First-principles data

## InGa2Al3As4BiSb [Cm]
optB86b-vdW results
remark: doubtful: it includes the strain energy of another functional's geometry
heat of formation: -0.2 eV atom⁻¹

## Ti6NbAlC4 [P-6m2]
HSE06 hybrid DFT results
heat of formation: -0.8 eV atom⁻¹

## Cu2HgTiSe4 [I-42m]
DFT-LDA results
heat of formation: -0.5 eV atom⁻¹

## Li2Al [Cmcm]
GGA-PBEsol results
heat of formation: -0.2 eV atom⁻¹